Calculated properties

According to SevenNet-l3i5 (machine-learned potential), Al₂B₂As₃Sb [Cm, No. 8] (remark: without LO-TO splitting) has a highest optical phonon frequency at Γ of 653 cm-1. According to PBE, TiTaGe₂ (titanium tantalum germanide) [Amm2, No. 38] (remark: without LO-TO splitting) has a highest optical phonon frequency at Γ of 302 cm-1. At the PBEsol level, NbCoPb intermetallic [F-43m, No. 216] (remark: without LO-TO splitting) shows a highest optical phonon frequency at Γ of 245 cm-1. According to PET-MAD-S 1.6 (machine-learned potential), Ta₂NbN₃ (tantalum niobium nitride) [P-62c, No. 190] (remark: without LO-TO splitting) has a highest optical phonon frequency at Γ of 687 cm-1. At the PET-OMat-S (machine-learned potential) level, Tl2VCS [P-6m2] (remark: without LO-TO splitting) shows a highest optical phonon frequency at Γ of 479 cm-1. According to PBEsol, ordered Cd₀.₂₅Zn₀.₇₅O [Cm, No. 8] (remark: without LO-TO splitting) has a highest optical phonon frequency at Γ of 530 cm-1. At the PBEsol level, MgCaC₂N₄ [C2/m, No. 12] (remark: without LO-TO splitting) shows a highest optical phonon frequency at Γ of 2107 cm-1. At the PBEsol level, ZnHgSSe [R3m, No. 160] (remark: without LO-TO splitting) shows a highest optical phonon frequency at Γ of 297 cm-1. At the PBE level, IrCuAl4 [R-3m] (remark: without LO-TO splitting) shows a highest optical phonon frequency at Γ of 307 cm-1. According to PET-OMat-S (machine-learned potential), WMoIn₂As₂ (tungsten molybdenum indium arsenide) [C2/m, No. 12] (remark: without LO-TO splitting) has a highest optical phonon frequency at Γ of 209 cm-1. According to PET-OMat-S (machine-learned potential), TaTiGe₂Si₂ [F222, No. 22] (remark: without LO-TO splitting) has a highest optical phonon frequency at Γ of 359 cm-1. According to PBE, ordered Mg₀.₂Hg₀.₈S [R3m, No. 160] (remark: without LO-TO splitting) has a highest optical phonon frequency at Γ of 338 cm-1. At the PET-OMat-S (machine-learned potential) level, Pd₂Co₃NiO₆ (palladium cobalt nickel oxide) [C2/m, No. 12] (remark: without LO-TO splitting) shows a highest optical phonon frequency at Γ of 691 cm-1. According to PET-OMat-S (machine-learned potential), PdNiGe₂ (palladium nickel germanide) [Pmn2₁, No. 31] (remark: without LO-TO splitting) has a highest optical phonon frequency at Γ of 254 cm-1. At the PET-OMAD-S (machine-learned potential) level, Au₂CdHfSn₂ intermetallic [R3m, No. 160] (remark: without LO-TO splitting) shows a highest optical phonon frequency at Γ of 154 cm-1. At the MACE-MPA-0+D3(BJ) (machine-learned potential) level, ZrSnS₄ (zirconium tin sulfide) [P2/m, No. 10] (remark: without LO-TO splitting) shows a highest optical phonon frequency at Γ of 323 cm-1.